DFT results

Within r2SCAN, the MnMo5Nb6(001) surface (space group Immm) (thickness t = 6.7 Å) is found to have a DOS near EF (about ±0.2 eV) of 1.156 states/eV per atom.

Re substituting for Cu (site 1 of 2) in famatinite Cu3SbS4 (space group I-42m) (1 in 12) was studied in r2SCAN, where its unit-cell edge length a equals 5.499 Å, its length of lattice vector c equals 10.53 Å, its ⟨d⟩ from the doped site to its 4 NNs equals 2.208 Å and its ΔV/V (per-atom volumes) equals 2.813 %.

Within r2SCAN, a neutral vacant In site in InBa5Si2 (space group I4/mcm) (32 atoms/cell) is found to have a DOS near EF (about ±0.4 eV) of 0.723 states/eV per atom.

Within HSE06, the AlAg(100) surface (space group C2/m) (thickness t = 12.2 Å) is found to have a workfunction of 4.36 eV.